DFT results

Formula & Space group & System & Functional & Remark & Result \\
\hline
Ta5NbN3 & R3 & Sb substituting for Ta (site 3 of 3), 1 in 20 & DFT (r2SCAN) & - & ΔE$_{sub}$ 3.39 eV \\
tetragonal TiPbO$_{3}$ & P4mm, No. 99 & substitutional tellurium on the titanium site (TeTi), 1 in every 8 substituted & hybrid DFT (HSE06) & - & calculated largest eigenvalue gap in the neighborhood of the Fermi level 3.251 eV; calculated gap between the highest occupied and lowest unoccupied levels 3.251 eV \\
Ti$_{5}$Se$_{4}$ & I4/m, No. 87 & - & hybrid DFT (HSE06) & - & calculated band-gap energy 0.00 eV \\
SnNa$_{4}$Se$_{4}$ & P$\bar{4}$2$_{1}$c, No. 114 & (001) surface, 7.3 Å thick layer & PET-MAD-S 1.6 (machine-learned potential) & - & surface energy σ 0.35 J m-2 \\
Zr5TaAsN5 & P1 & far pair & r2SCAN+SOC & - & density of states within about 0.4 eV of the Fermi energy 0.347 states/eV per atom \\
Pt$_{2}$TaSSe$_{5}$ & Cm, No. 8 & two-dimensional (2D) nanosheet, 1L & SG4 & doubtful & work function φ 4.24 eV \\
SiO$_{2}$ & Im$\bar{3}$m, No. 229 & neutral vacancy on the oxygen sublattice (VO) (site 1 of 2), 24-site supercell & hybrid DFT (HSE06) & - & avg. 1NN radial relaxation around the defect (+ outward, − inward) -0.212 Å; largest host-atom relaxation distance 0.212 Å \\
CoPt$_{4}$ & I4/m, No. 87 & - & DFT-PBEsol & - & volume 14.3 Å³/atom \\
BiNiLa & F$\bar{4}$3m, No. 216 & (110) surface, 7.0 Å thick layer & rMS-RPBEl & doubtful: it includes the strain energy of another functional's geometry & surface energy σ 0.91 J m-2 \\
Al$_{2}$Cu$_{2}$Ca & I4/mmm, No. 139 & (100) surface, 4.1 Å thick layer & DFT (r2SCAN) & - & work function φ 3.55 eV \\
Fe$_{3}$Ta$_{2}$La & P4/mmm, No. 123 & (110) surface, 6.4 Å thick layer & DFT-PBEsol & - & magnetic moment per atom 0.36 Bohr magnetons per atom \\
La2InGaO6 & C2/m & - & AM05 & - & calculated band-gap energy 3.02 eV \\